First-principles data

We ran B1WC on orthorhombic As1 Mg1 Na2 Sb1 Zn1 (Pmm2) (remark: doubtful: it includes the strain energy of another functional's geometry) and found that its E_mix (ref. Na2MgZnAs2 and Na2MgZnSb2, both P-4m2) is 13.67 meV atom⁻¹.